First-principles data

HSE06-D3(BJ)//r²SCAN+rVV10 gives the reaction H2Se(g) → SeH* + H* (dissociative adsorption) at two bonded surface atoms (bare Ge and bare Ge) on Ge(110) with H termination away from the reaction site (1.36 nm² supercell) (remark: not checked against measurements) an adsorption energy before reaction, E(adsorbed) − E(separated) of -0.86 eV and an energy of the product relative to the separated reactants of -2.16 eV.